Relaxed structures from a DFT study of the aqueous equilibrium [VO2(OH)2]⁻ + C6H8O7 ⇌ [VO(C6H5O7)(OH)(H2O)]⁻ + H2O; ligand, in any protonation state: citrate

They can include metastable forms and fragments. Learned potentials proposed many of the starting structures.

A dissolved species (6 C, 8 H, 10 O and 1 V atoms, charge -1, singlet), relaxed in B3LYP-D4 in a continuum of water:
25
pbc="F F F"
V -2.15 -0.236 -0.906
O -0.32 0.275 -0.43
C 0.288 -0.372 0.679
C 1.143 0.624 1.487
C 0.465 1.925 1.869
O 0.666 2.495 2.928
O -0.336 2.466 0.957
C 1.156 -1.553 0.183
C 2.15 -1.202 -0.911
O 3.237 -1.746 -1.012
O 1.761 -0.3 -1.804
C -0.856 -0.967 1.528
O -1.99 -0.992 0.897
O -0.685 -1.394 2.665
H 2.02 0.911 0.882
H 1.516 0.141 2.398
H 0.493 -2.321 -0.251
H 1.699 -2.012 1.018
O -1.47 0.729 -2.651
O -2.581 -1.568 -1.716
O -3.421 0.736 -0.676
H -0.43 1.821 0.197
H 0.867 0.065 -1.52
H -1.059 1.597 -2.493
H -2.163 0.879 -3.317

A dissolved species (6 C, 8 H, 10 O and 1 V atoms, charge -1, singlet), relaxed in B3LYP-D4 in a continuum of water:
25
pbc="F F F"
V -1.087 -0.706 1.803
O 0.542 -0.66 1.04
C 0.707 -0.078 -0.242
C 0.722 1.451 -0.059
C -0.455 2.031 0.713
O -1.193 1.237 1.429
O -0.674 3.245 0.666
C 2.046 -0.611 -0.793
C 2.645 0.069 -2.016
O 3.826 0.39 -2.054
O 1.866 0.264 -3.061
C -0.525 -0.477 -1.098
O -1.551 -0.786 -0.435
O -0.457 -0.434 -2.351
H 1.633 1.722 0.5
H 0.774 1.961 -1.031
H 2.785 -0.533 0.013
H 1.927 -1.679 -1.04
O -3.143 -0.274 1.966
O -0.718 -0.687 3.343
O -1.604 -2.44 1.664
H 0.899 -0.026 -2.859
H -3.365 0.602 1.605
H -3.743 -0.913 1.546
H -1.858 -2.669 0.753

A dissolved species (6 C, 8 H, 10 O and 1 V atoms, charge -1, singlet), relaxed in B3LYP-D4 in a continuum of water:
25
pbc="F F F"
V -1.971 1.264 0.848
O -0.13 1.113 0.401
C 0.384 -0.135 -0.013
C 0.304 -0.248 -1.557
C 0.94 0.91 -2.306
O 1.506 0.772 -3.378
O 0.807 2.114 -1.764
C 1.833 -0.234 0.524
C 2.732 -1.343 0.002
O 3.888 -1.124 -0.332
O 2.253 -2.575 -0.043
C -0.541 -1.204 0.601
O -1.649 -0.736 1.042
O -0.225 -2.403 0.639
H -0.759 -0.247 -1.851
H 0.744 -1.185 -1.919
H 1.792 -0.338 1.622
H 2.336 0.716 0.305
O -3.704 0.557 1.812
O -2.681 1.707 -0.533
O -1.875 2.532 1.852
H 0.372 2.012 -0.862
H 1.278 -2.61 0.231
H -3.655 -0.376 2.084
H -3.978 1.062 2.596

A dissolved species (6 C, 8 H, 10 O and 1 V atoms, charge -1, singlet), relaxed in B3LYP-D4 in a continuum of water:
25
pbc="F F F"
V 2.304 0.307 0.37
O 0.401 0.054 0.494
C -0.439 0.447 -0.568
C -1.294 -0.748 -1.028
C -0.436 -1.948 -1.34
O 0.493 -1.936 -2.129
O -0.791 -3.043 -0.664
C -1.342 1.62 -0.117
C -2.066 1.396 1.199
O -3.177 1.849 1.427
O -1.407 0.721 2.131
C 0.47 0.963 -1.704
O 1.725 0.992 -1.376
O 0.028 1.342 -2.785
H -2.028 -1.002 -0.253
H -1.84 -0.475 -1.945
H -2.081 1.864 -0.89
H -0.709 2.51 0.039
O 2.068 -0.412 2.347
O 3.303 -0.872 -0.116
O 3.135 1.6 0.887
H -0.212 -3.788 -0.919
H -0.546 0.38 1.721
H 2.903 -0.598 2.808
H 1.539 -1.225 2.412

A dissolved species (6 C, 8 H, 10 O and 1 V atoms, charge -1, singlet), relaxed in B3LYP-D4 in a continuum of water:
25
pbc="F F F"
V 1.622 0.905 1.929
O 0.955 0.707 0.228
C 0.043 -0.288 -0.157
C -1.397 0.256 -0.086
C -1.701 1.431 -0.984
O -0.934 1.97 -1.758
O -2.967 1.838 -0.828
C 0.468 -0.804 -1.556
C -0.517 -1.659 -2.335
O -1.097 -2.671 -1.713
O -0.75 -1.453 -3.519
C 0.164 -1.402 0.909
O 0.814 -1.055 1.942
O -0.353 -2.525 0.735
H -1.608 0.576 0.947
H -2.129 -0.536 -0.31
H 0.711 0.063 -2.178
H 1.39 -1.398 -1.438
O 2.667 2.295 1.482
O 0.506 1.482 2.899
O 2.927 0.039 2.871
H 2.476 3.173 1.853
H 2.691 -0.84 3.208
H -3.141 2.599 -1.414
H -0.84 -2.703 -0.727

A dissolved species (6 C, 8 H, 10 O and 1 V atoms, charge -1, singlet), relaxed in B3LYP-D4 in a continuum of water:
25
pbc="F F F"
V -2.014 -1.692 -0.513
O -0.707 -0.441 -0.632
C 0.168 0.291 0.172
C 1.298 0.824 -0.723
C 0.813 1.776 -1.787
O -0.236 2.392 -1.747
O 1.686 1.902 -2.789
C 0.742 -0.545 1.358
C 1.626 -1.705 0.939
O 2.838 -1.593 0.822
O 1.051 -2.877 0.712
C -0.618 1.442 0.847
O -1.824 1.45 0.966
O 0.18 2.381 1.348
H 2.058 1.354 -0.128
H 1.807 -0.02 -1.208
H -0.103 -0.913 1.955
H 1.355 0.116 1.983
O -3.654 -0.979 -0.202
O -2.088 -2.46 -1.942
O -1.586 -2.735 0.687
H -3.848 -0.729 0.718
H -0.352 3.06 1.806
H 0.051 -2.854 0.789
H 1.358 2.56 -3.431

A dissolved species (6 C, 6 H, 9 O and 1 V atoms, charge -1, singlet), relaxed in B3LYP-D4 in a continuum of water:
22
pbc="F F F"
V 1.023 0.897 2.064
O -0.419 0.498 1.02
C -0.187 -0.07 -0.258
C -0.939 -1.402 -0.381
C -0.544 -2.421 0.657
O 0.576 -2.541 1.12
O -1.555 -3.22 1.003
C -0.708 0.881 -1.36
C -0.221 2.301 -1.203
O 1.098 2.42 -1.371
O -0.939 3.249 -0.949
C 1.353 -0.285 -0.399
O 1.856 -0.804 -1.378
O 2.039 0.165 0.63
H -2.019 -1.214 -0.324
H -0.738 -1.851 -1.368
H -1.804 0.895 -1.32
H -0.394 0.499 -2.343
O 1.109 0.072 3.456
O 1.281 2.48 2.296
H -1.24 -3.895 1.634
H 1.371 3.346 -1.223

A dissolved species (6 C, 6 H, 9 O and 1 V atoms, charge -1, singlet), relaxed in B3LYP-D4 in a continuum of water:
22
pbc="F F F"
V 0.498 -1.358 2.083
O -0.192 -1.21 0.431
C 0.242 -0.256 -0.527
C 0.951 0.984 0.119
C 0.521 1.429 1.51
O 0.403 0.488 2.431
O 0.392 2.611 1.795
C -0.972 0.126 -1.378
C -2.119 0.718 -0.601
O -2.069 1.128 0.543
O -3.237 0.766 -1.333
C 1.3 -0.924 -1.45
O 2.203 -1.706 -0.872
O 1.337 -0.729 -2.648
H 2.025 0.759 0.236
H 0.873 1.837 -0.565
H -0.684 0.861 -2.146
H -1.34 -0.76 -1.915
O -0.363 -2.295 3.077
O 2.041 -1.875 1.906
H 2.139 -1.776 0.117
H -3.95 1.184 -0.813

A dissolved species with 12 outer waters (6 C, 32 H, 22 O and 1 V atoms, charge -1, singlet), relaxed in B3LYP-D4 in a continuum of water:
61
pbc="F F F"
V -2.344 -0.56 -0.551
O -0.421 -0.629 -0.446
C 0.236 -1.863 -0.234
C 0.597 -2.491 -1.605
C 1.406 -1.559 -2.485
O 2.362 -1.928 -3.152
O 1.003 -0.297 -2.523
C 1.49 -1.589 0.633
C 2.527 -2.687 0.781
O 3.726 -2.451 0.672
O 2.126 -3.905 1.085
C -0.784 -2.763 0.484
O -1.974 -2.325 0.462
O -0.444 -3.834 1.033
H -0.338 -2.704 -2.15
H 1.141 -3.435 -1.488
H 1.163 -1.315 1.649
H 2.004 -0.718 0.212
O -4.047 -0.804 0.464
O -2.712 -0.998 -2.056
O -2.408 1.064 -0.441
H 0.313 -0.162 -1.799
H 1.113 -3.972 1.112
H -4.259 -1.651 0.963
H -4.453 -0.019 0.949
O 2.729 1.998 -2.974
H 1.981 1.374 -2.986
H 3.499 1.398 -3.087
O -3.987 3.213 0.214
H -3.348 2.543 -0.115
H -3.428 3.936 0.591
O 4.537 -0.137 -3.015
H 5.281 -0.359 -3.595
H 3.842 -0.805 -3.201
O 0.004 4.125 1.755
H 0.035 3.173 1.497
H 0.88 4.46 1.46
O -2.799 -4.9 2.149
H -1.937 -4.574 1.804
H -2.633 -5.12 3.078
O -5.133 1.252 1.688
H -4.745 2.059 1.255
H -4.847 1.295 2.613
O 4.723 0.031 -0.214
H 4.733 -0.072 -1.191
H 4.351 -0.814 0.121
O -2.395 5.252 1.199
H -1.485 4.883 1.355
H -2.281 5.915 0.502
O 0.537 1.552 1.034
H 0.116 0.818 0.541
H 1.396 1.706 0.574
O -4.725 -2.954 1.838
H -4.03 -3.653 1.941
H -5.482 -3.405 1.434
O 2.938 2.134 -0.204
H 2.821 2.177 -1.184
H 3.592 1.402 -0.082
O 2.637 4.642 0.92
H 2.772 5.286 0.208
H 2.826 3.764 0.508

A dissolved species with 12 outer waters (6 C, 32 H, 22 O and 1 V atoms, charge -1, singlet), relaxed in B3LYP-D4 in a continuum of water:
61
pbc="F F F"
V -0.456 1.026 0.403
O 1.205 0.983 -0.518
C 1.894 -0.234 -0.682
C 1.495 -0.889 -2.03
C 1.667 0.02 -3.229
O 2.038 -0.385 -4.322
O 1.347 1.294 -3.062
C 3.411 0.068 -0.596
C 4.362 -1.025 -1.042
O 5.278 -0.797 -1.827
O 4.21 -2.236 -0.546
C 1.41 -1.144 0.463
O 0.337 -0.728 1.026
O 2.008 -2.181 0.782
H 0.422 -1.142 -1.993
H 2.045 -1.82 -2.207
H 3.657 0.327 0.446
H 3.613 0.948 -1.219
O -1.733 0.424 1.882
O -1.532 0.976 -0.813
O -0.347 2.536 1.005
H 1.15 1.448 -2.089
H 3.378 -2.303 0.033
H -2.224 -0.438 1.644
H -2.433 1.106 2.102
O -0.431 0.285 4.357
H -1.087 0.55 5.019
H -0.929 0.246 3.51
O -4.183 1.784 -0.238
H -3.282 1.539 -0.535
H -4.05 2.061 0.696
O -2.985 -1.737 1.168
H -3.89 -1.421 0.942
H -2.579 -1.892 0.28
O 1.221 2.31 3.426
H 0.768 2.506 2.582
H 0.637 1.638 3.85
O 5.797 -2.884 -3.601
H 5.716 -2.192 -2.908
H 5.983 -3.7 -3.112
O -2.052 -1.796 -1.44
H -1.842 -0.843 -1.382
H -2.954 -1.834 -1.836
O -1.812 4.372 2.43
H -1.195 3.809 1.908
H -1.349 4.541 3.266
O -3.537 2.299 2.422
H -4.107 2.201 3.2
H -3.002 3.124 2.556
O -5.315 -0.647 0.109
H -4.975 0.281 -0.015
H -6.207 -0.564 0.478
O 3.375 0.663 2.872
H 4.099 0.976 3.433
H 2.628 1.281 3.063
O 3.169 -2.986 -4.649
H 4.079 -2.942 -4.281
H 2.788 -2.097 -4.498
O -4.703 -1.932 -2.245
H -4.959 -1.371 -2.994
H -5.04 -1.461 -1.445

A dissolved species with 12 outer waters (6 C, 32 H, 22 O and 1 V atoms, charge -1, singlet), relaxed in B3LYP-D4 in a continuum of water:
61
pbc="F F F"
V 0.392 -0.704 1.397
O 2.018 -0.766 0.591
C 2.281 -0.01 -0.575
C 2.445 1.473 -0.175
C 1.254 2.034 0.585
O 0.655 1.273 1.434
O 0.885 3.209 0.412
C 3.566 -0.592 -1.197
C 4.23 0.187 -2.319
O 5.427 0.458 -2.298
O 3.496 0.533 -3.354
C 1.024 -0.117 -1.471
O -0.053 -0.216 -0.826
O 1.111 -0.063 -2.724
H 3.321 1.55 0.491
H 2.631 2.097 -1.059
H 4.299 -0.699 -0.389
H 3.339 -1.598 -1.586
O -1.535 -0.008 1.599
O 0.763 -0.998 2.906
O -0.324 -2.294 0.952
H 2.516 0.277 -3.207
H -1.632 0.957 1.355
H -2.226 -0.501 1.059
H -0.734 -2.435 0.058
O -1.957 2.546 0.761
H -1.063 2.928 0.654
H -2.203 2.195 -0.126
O -2.955 0.212 -4.1
H -2.846 0.559 -3.18
H -3.856 -0.144 -4.13
O -0.982 -1.699 -3.687
H -0.236 -1.112 -3.441
H -1.714 -1.076 -3.909
O 7.046 -0.102 -0.091
H 6.48 0.093 -0.871
H 7.921 0.235 -0.332
O -1.398 -2.303 5.275
H -1.777 -1.456 4.959
H -1.346 -2.859 4.465
O -2.903 2.858 3.436
H -2.793 1.954 3.793
H -2.637 2.776 2.499
O -2.444 0.994 -1.509
H -3.009 0.361 -1.019
H -1.549 0.595 -1.397
O -3.332 -1.158 0.055
H -4.126 -1.564 0.433
H -2.87 -1.86 -0.468
O -2.564 0.075 4.186
H -2.192 -0.033 3.282
H -3.485 -0.219 4.107
O -1.699 -2.816 -1.338
H -1.888 -3.753 -1.495
H -1.433 -2.43 -2.22
O -1.248 -3.887 2.965
H -2.132 -4.184 2.701
H -0.936 -3.324 2.214
O 1.953 4.756 -1.628
H 1.448 5.582 -1.609
H 1.576 4.216 -0.895

A dissolved species with 12 outer waters (6 C, 32 H, 22 O and 1 V atoms, charge -1, singlet), relaxed in B3LYP-D4 in a continuum of water:
61
pbc="F F F"
V 0.793 -1.165 0.491
O 2.382 -1.217 -0.38
C 2.544 -0.549 -1.614
C 2.772 0.944 -1.312
C 1.731 1.577 -0.402
O 0.924 0.829 0.264
O 1.696 2.817 -0.304
C 3.761 -1.192 -2.313
C 4.359 -0.457 -3.5
O 5.561 -0.253 -3.598
O 3.534 -0.067 -4.458
C 1.219 -0.702 -2.404
O 0.207 -0.94 -1.699
O 1.21 -0.544 -3.654
H 3.747 1.053 -0.808
H 2.817 1.536 -2.238
H 4.554 -1.3 -1.563
H 3.479 -2.202 -2.657
O -1.148 -0.623 0.802
O 1.262 -1.222 2.009
O 0.177 -2.844 0.271
H 2.546 -0.268 -4.204
H -1.399 0.348 0.839
H -1.81 -1.057 0.167
H -0.244 -3.086 -0.598
O -1.279 -3.554 -1.921
H -1.936 -2.852 -1.702
H -1.732 -4.388 -1.725
O 0.642 1.474 3.557
H 0.847 0.672 3.048
H -0.26 1.316 3.926
O -1.843 -3.924 1.923
H -1.118 -3.615 1.333
H -1.877 -3.223 2.606
O -1.681 -1.491 3.407
H -1.486 -1.168 2.497
H -0.806 -1.656 3.792
O -3.458 1.032 -1.417
H -2.997 1.431 -0.646
H -4.352 1.406 -1.398
O -2.896 -1.59 -0.859
H -3.555 -2.106 -0.334
H -3.294 -0.726 -1.122
O -2.097 1.851 0.91
H -2.74 1.871 1.636
H -1.385 2.496 1.173
O 0.008 5.98 2.721
H -0.019 5.065 2.347
H -0.763 6.424 2.339
O -4.238 -3.377 0.675
H -3.399 -3.617 1.146
H -4.835 -3.061 1.37
O -0.042 3.418 1.723
H 0.59 3.279 0.972
H 0.257 2.767 2.407
O 3.599 2.784 -4.967
H 4.308 3.129 -4.404
H 3.626 1.818 -4.823
O -1.926 1.038 4.522
H -2.551 1.558 3.995
H -1.986 0.124 4.157

A dissolved species with 12 outer waters (6 C, 34 H, 23 O and 1 V atoms, charge -1, singlet), relaxed in B3LYP-D4 in a continuum of water:
64
pbc="F F F"
V -1.869 0.996 0.098
O 0.01 1.048 -0.343
C 0.6 -0.087 -0.95
C 0.42 -0.005 -2.488
C 0.915 1.292 -3.094
O 1.426 1.346 -4.208
O 0.734 2.394 -2.394
C 2.092 -0.135 -0.536
C 2.994 -1.069 -1.322
O 4.045 -0.68 -1.817
O 2.634 -2.334 -1.437
C -0.191 -1.297 -0.421
O -1.316 -1.002 0.081
O 0.261 -2.461 -0.492
H -0.657 -0.051 -2.721
H 0.902 -0.844 -3.001
H 2.159 -0.423 0.525
H 2.505 0.876 -0.636
O -3.23 0.171 1.292
O -2.644 1.214 -1.291
O -1.861 2.418 0.912
H 0.365 2.143 -1.491
H 1.713 -2.495 -1.031
H -3.205 -0.803 1.538
H -3.58 0.697 2.089
O -0.481 -0.381 3.367
H -0.114 -1.288 3.468
H 0.221 0.174 2.958
O 4.948 -1.413 -4.343
H 4.694 -1.27 -3.405
H 5.097 -2.368 -4.417
O 2.296 3.827 -5.207
H 2.121 4.484 -4.517
H 1.973 2.981 -4.827
O 0.429 -2.987 3.534
H -0.117 -3.412 2.83
H 0.174 -3.434 4.356
O -4.121 1.52 3.319
H -3.373 1.491 3.963
H -4.126 2.436 2.956
O -1.873 1.316 4.879
H -1.815 1.173 5.835
H -1.347 0.588 4.448
O 1.217 1.523 2.212
H 0.841 1.448 1.31
H 0.675 2.223 2.641
O -3.977 3.904 1.904
H -3.618 4.667 2.382
H -3.202 3.508 1.445
O -1.104 -3.901 1.428
H -0.633 -3.508 0.655
H -1.205 -4.845 1.232
O 1.614 -3.21 -4.161
H 1.987 -3.031 -3.282
H 1.844 -2.4 -4.677
O 2.459 -0.936 -5.52
H 3.37 -1.034 -5.158
H 2.084 -0.155 -5.061
O -0.675 3.301 3.282
H -1.077 2.714 3.958
H -1.155 3.068 2.458
O -3.325 -2.366 2.049
H -3.383 -2.389 3.017
H -2.542 -2.924 1.825

A dissolved species with 12 outer waters (6 C, 34 H, 23 O and 1 V atoms, charge -1, singlet), relaxed in B3LYP-D4 in a continuum of water:
64
pbc="F F F"
V -1.426 0.763 0.993
O 0.216 0.563 0.066
C 0.573 -0.691 -0.48
C 0.085 -0.76 -1.952
C 0.597 0.38 -2.807
O 0.929 0.234 -3.977
O 0.647 1.573 -2.241
C 2.109 -0.832 -0.353
C 2.785 -1.936 -1.147
O 3.778 -1.718 -1.835
O 2.305 -3.158 -1.055
C -0.183 -1.762 0.334
O -1.137 -1.315 1.028
O 0.138 -2.973 0.28
H -1.015 -0.684 -1.957
H 0.356 -1.71 -2.427
H 2.361 -0.99 0.707
H 2.563 0.117 -0.659
O -2.815 0.272 2.457
O -2.516 0.727 -0.198
O -1.309 2.336 1.461
H 0.425 1.472 -1.263
H 1.445 -3.182 -0.503
H -3.21 -0.65 2.406
H -2.488 0.385 3.363
O -0.04 0.337 2.928
H -0.17 -0.55 3.35
H -0.261 1.012 3.604
O -0.83 2.717 4.157
H -1.679 2.711 4.625
H -1.069 2.767 3.203
O 2.636 1.022 2.556
H 1.696 0.75 2.664
H 2.852 1.474 3.385
O -5.87 1.479 1.238
H -5.991 1.276 2.178
H -5.145 2.15 1.219
O -3.882 3.413 1.085
H -2.964 3.091 1.23
H -3.997 4.135 1.721
O 4.716 0.847 -2.492
H 4.334 -0.022 -2.241
H 4.11 1.21 -3.173
O -4.875 -0.783 -0.05
H -4.002 -0.4 -0.279
H -5.318 -0.024 0.4
O -0.337 -2.133 4.063
H -0.784 -2.12 4.923
H -0.851 -2.776 3.516
O 6.692 0.221 -4.4
H 6.069 0.416 -3.663
H 6.151 0.399 -5.2
O 3.116 1.798 -4.624
H 2.895 2.742 -4.649
H 2.26 1.331 -4.489
O -3.938 -2.109 2.116
H -4.669 -2.302 2.723
H -4.366 -1.768 1.284
O 4.916 0.883 -6.514
H 4.535 0.117 -6.97
H 4.205 1.197 -5.906
O -1.718 -3.897 2.395
H -1.132 -3.729 1.631
H -2.507 -3.341 2.219
